DFT results

AM05+U predicts that Eu4Pt (P2/m) has a total magnetic moment per atom of 5.8 μB per atom.
vdW-DF-cx+U predicts that MnS (I4̄m2) has a total magnetic moment per atom of 0.0 μB per atom.
r2SCANh gives C₅CrSi₃Ti (P3m1) (-0.5% equibiaxial strain in (0001)) a total magnetic moment per atom of 0.2 μB per atom.
r2SCAN predicts that Co₂Gd₂Mn (Immm) has a total magnetic moment per atom of 2.0 μB per atom.
HISS predicts that CoMo₃ (Immm) (+0.5% [001] uniaxial strain) has a total magnetic moment per atom of 0.6 μB per atom.
BEEF-vdW gives O₆Sr₃V₂ (I4/mmm) a total magnetic moment per atom of 0.3 μB per atom.
LDA gives Ag₂CuRh (P4mm) a total magnetic moment per atom of 0.0 μB per atom.
PBEsol gives CrS₄Sc₂ (C2/m) a total magnetic moment per atom of 0.4 μB per atom.
PBEsol gives NbMo2In9 (Fmmm) a total magnetic moment per atom of 0.1 μB per atom.
HSE06 gives Li₃O₄U (I4/mmm) (+2% [100] uniaxial strain) a total magnetic moment per atom of 0.1 μB per atom.
LDA gives MnRh (Pm3̄m) (fixed RhGa cell) a total magnetic moment per atom of 2.0 μB per atom.
LDA gives Co₄N (Pm3̄m) a total magnetic moment per atom of 1.2 μB per atom.